{"formula": "Ru interstitial in a-SnO₂", "case": "in the 0 charge state, mean over the most stable site of each cell", "xc": "r2SCAN", "remark": "this method missed its lab check; a learned potential made the glass; charge or spin leaves the guest in some cells", "distance from Ru to its nearest atom [Å]": 1.98}